DFT (r2SCAN) predicts that B2F2O3Pb in P31m has a largest longitudinal e of 1.63 C/m², a largest longitudinal d of 15.5 pC/N, a largest shear d of 18.6 pC/N, a size of hydrostatic d of 22.9 pC/N, a largest longitudinal g of 118 mV m/N and a largest thickness coupling k2 of 21.2 %. DFT (r2SCAN) gives double perovskite Ca2InO6Sb a vibrational free energy (50 K) of 63 meV/atom, a vibrational free energy (100 K) of 61 meV/atom, a vibrational free energy (200 K) of 52 meV/atom, a vibrational free energy (298 K) of 36 meV/atom, a vibrational free energy (600 K) of -53 meV/atom and a vibrational free energy (1000 K) of -225 meV/atom. DFT (r2SCAN) predicts that PtSnTh in F-43m has a largest longitudinal e of 0.58 C/m², a largest longitudinal d of 7.7 pC/N, a largest shear d of 13.3 pC/N, a size of hydrostatic d of 0.0 pC/N, a largest longitudinal g of 34.4 mV m/N and a largest thickness coupling k2 of 0.9 %. r²SCAN+rVV10 predicts that Ba2ScAlTe5 in Cmc21 has an isochoric specific heat at 298 K of 0.220 J/(g K). DFT (r2SCAN) predicts that B2CaS4 in Cccm (at 300 K) has a cubic forces at classical thermal displacements percent of harmonic of 15, a four phonon percent of heat carrying phonons scattering of 7 and a tunnelling percent of conductivity of 3. DFT (r2SCAN) gives lanthanum metaborate in C2/c a rms displacement at 298 K (O, a) of 0.093 Å, a rms displacement at 298 K (O, b) of 0.085 Å and a rms displacement at 298 K (O, c) of 0.104 Å. r²SCAN+SOC gives Cs2SnAs2 in Ibam (remark: The undoped crystal's own electrons and holes change the coefficient by 10 μV/K or more up to 10¹⁸ per cm³ at 900 K, and the second set's often at heavier doping and lower temperature too. Those values hang on the gap, and on giving electrons and holes the same relaxation time. r2SCAN usually makes a gap too narrow. HSE06 gives these bands a gap of 1.68 eV) a undoped Seebeck coefficient (900 K) of -279 μV/K. r²SCAN+SOC gives p-type carriers in InMgSm in P-62m (remark: The undoped crystal's own electrons and holes change the coefficient by 10 μV/K or more up to 10²⁰ per cm³ at 300 K, up to 10²¹ at 600 K and up to 10²¹ at 900 K, and the second set's often at heavier doping and lower temperature too. Those values, of which some even have their sign reversed, hang on the overlap, and on giving electrons and holes the same relaxation time. r2SCAN can close a real gap. In the DFT code and without spin-orbit coupling, HSE06 gives these bands no gap) a highest power factor over relaxation time (300 K) of 2.2 ×10¹⁰ W/(m K² s), a highest power factor over relaxation time (600 K) of 7.4 ×10¹⁰ W/(m K² s) and a highest power factor over relaxation time (900 K) of 8.9 ×10¹⁰ W/(m K² s). r²SCAN+U and HSE06 gives Fe3BO6 in Pnma a strongest infrared line of 1003 cm-1, a strongest infrared line's intensity of 1274 km/mol, a total infrared intensity of 9985 km/mol and a highest polar longitudinal frequency of 1090 cm-1. DFT (r2SCAN) gives AgAlGeO4 in I-4 an isochoric specific heat at 298 K of 0.466 J/(g K). HSE06+SOC predicts that Ge2S5Sb2 in P-3m1 has a undoped carriers of each sign (300 K) of 1.4e+19 per cm³, a undoped carriers of each sign (600 K) of 6.4e+19 per cm³ and a undoped carriers of each sign (900 K) of 1.3e+20 per cm³. DFT (r2SCAN) gives 3R-copper indium oxide a band edge's slope at 300 K (conduction edge at a fixed lattice) of -0.27 meV/K, a band edge's zero point shift (conduction edge at a fixed lattice) of -82 meV and a band edge's shift at 300 K (conduction edge at a fixed lattice) of -135 meV. r²SCAN+SOC gives electrons in Cu2InAlTe4 in I-42m (remark: The undoped crystal's own electrons and holes change the coefficient by 10 μV/K or more up to 10¹⁸ per cm³ at 600 K and up to 10¹⁹ at 900 K, and the second set's often at heavier doping and lower temperature too. Those values hang on the gap, and on giving electrons and holes the same relaxation time. r2SCAN usually makes a gap too narrow. HSE06 gives these bands a gap of 1.00 eV) a highest power factor over relaxation time (300 K) of 4.9 ×10¹⁰ W/(m K² s), a highest power factor over relaxation time (600 K) of 14 ×10¹⁰ W/(m K² s) and a highest power factor over relaxation time (900 K) of 29 ×10¹⁰ W/(m K² s). r²SCAN+rVV10 gives AlGaMgSe2Te2 in C2 (at 600 K) a lattice thermal conductivity of 2.6 W/(m K), an isotopically pure lattice thermal conductivity of 2.7 W/(m K), a lattice thermal conductivity in 100 nm grains of 1.8 W/(m K), a lattice thermal diffusivity of 1.8 mm²/s, an isochoric heat capacity of 1.42 MJ/(m³ K) and a heat capacity weighted anharmonic linewidth percent of frequency of 2.2. r²SCAN and r²SCAN+rVV10 gives FOP in P2_1 an electronic permittivity of 2.69, an ionic permittivity of 1.74, a refractive index of 1.64, a birefringence of 0.237, a reflectance below the gap of 0.059 and an electronic polarisability of 3.91 Å³ per formula unit. r²SCAN+U gives Al2CrO5 in C2/c (remark: without LO-TO splitting) a top optical phonon of 796 cm⁻¹. DFT (r2SCAN) gives AlF6LiMg in P321 a static permittivity of 5.6. HSE06+SOC gives BeSb2Si in I-42d a undoped Seebeck coefficient (a, 600 K) of 67 μV/K, a undoped Seebeck coefficient (a, 900 K) of 47 μV/K, a undoped Seebeck coefficient (c, 600 K) of 224 μV/K and a undoped Seebeck coefficient (c, 900 K) of 150 μV/K. HSE06+SOC gives p-type carriers in Al7BN8 in Cm a Seebeck coefficient at 300 K (doping 1e+18 per cm³) of 557 μV/K, a Seebeck coefficient at 300 K (doping 1e+19 per cm³) of 360 μV/K, a Seebeck coefficient at 300 K (doping 1e+20 per cm³) of 177 μV/K and a Seebeck coefficient at 300 K (doping 1e+21 per cm³) of 88 μV/K. DFT (r2SCAN) predicts that Au2In2Se3S in C2 (remark: signs depend on the cell's orientation) has a second-harmonic coefficient (d16) of 44.9 pm/V, a second-harmonic coefficient (d14) of -28.9 pm/V, a second-harmonic coefficient (d23) of -25.4 pm/V and a second-harmonic coefficient (d22) of 16.9 pm/V. r²SCAN+U and HSE06 gives vanadium monoxide in Pmmn a static permittivity of 10.3. DFT (r2SCAN) predicts that TlVO2(SO4)·3H2O in P2_1 has an isochoric specific heat at 298 K of 0.585 J/(g K). HSE06+SOC gives conduction electrons in Ba2LaNbO6 in C2/m a Seebeck coefficient at 600 K (doping 1e+18 per cm³) of -676 μV/K, a Seebeck coefficient at 600 K (doping 1e+19 per cm³) of -479 μV/K, a Seebeck coefficient at 600 K (doping 1e+20 per cm³) of -288 μV/K and a Seebeck coefficient at 600 K (doping 1e+21 per cm³) of -130 μV/K. DFT (r2SCAN) predicts that Ba3MoO6 in C2/m (remark: has imaginary modes; without LO-TO splitting) has a top optical phonon of 760 cm⁻¹.